Computed values

Within r²SCAN+rVV10//rev-vdW-DF2, the reaction AlF3* → AlF2* + F* on Mo(321) (remark: the same calculation in rev-vdW-DF2 missed its lab check) is found to have an activation barrier from the adsorbed reactant of 0.38 eV and an energy of the transition state relative to the gas-phase reactant of -2.70 eV.

Within optB88-vdW//rev-vdW-DF2, the reaction Ru(MeCp)* → Ru(cyclo[C(CH2)CHCHCHCH])* + H* on Ru(0001) (remark: the same calculation in rev-vdW-DF2 missed its lab check) is found to have an activation barrier from the adsorbed reactant of 0.87 eV.